C18H10Cl2N2 in P21/c, No. 14; rev-vdW-DF2; calculated direct gap Eg,dir: 2.190 eV
TiSn2S6 in R-3, No. 148; HSE06+D3(BJ); calculated direct gap Eg,dir: 1.269 eV
C4H6N2Se3 in P21/c, No. 14, lattice parameters set to C4H6N2S3 values; PBEsol+D3(BJ); calculated direct gap Eg,dir: 2.190 eV
In4AlP4As in R3m, No. 160, biaxially strained by +2% in the (11-20) plane; HSE06; calculated direct gap Eg,dir: 0.995 eV; E(ε) − E(0): 8.693 meV per atom; average in-plane stress (tensile positive): 2.743 GPa
dimagnesium silicate in Fd-3m, No. 227; PBE0; calculated direct gap Eg,dir: 7.669 eV; vs lab value: Mg2SiO4 (forsterite, Pnma): optical gap = 7.5 eV (single crystal, onset of absorption, possibly excitonic, band gap may be higher, optical transmission)
C4H4Cl2 in P-1, No. 2; GW (G₀W₀@r2SCAN); calculated direct gap Eg,dir: 5.623 eV
Pb2In2O5 in Immm, No. 71; HSE06; calculated direct gap Eg,dir: 1.978 eV
C6HF2N3O6 in C2; PBE0; calculated direct gap Eg,dir: 5.197 eV
TeAsBr in C2/m, No. 12; HSE06+D3; calculated direct gap Eg,dir: 1.419 eV; directionally averaged hole effective mass (harmonic mean): 0.672 m0
rock-salt cadmium(II) selenide; HSE03 (remark: doubtful); calculated direct gap Eg,dir: 1.612 eV; vs lab value: CdSe (hexagonal, P63mc): band gap = 1.7 eV
mercuric molybdate in C2/c, No. 15, lattice parameters set to MnMoO4 values; HISS; calculated direct gap Eg,dir: 3.570 eV
MgC2 in P42/mnm, -0.75% biaxial strain in the (110) plane; HSE06; calculated direct gap Eg,dir: 3.961 eV; E(ε) − E(0): 1.001 meV per atom; average in-plane stress (tensile positive): -1.599 GPa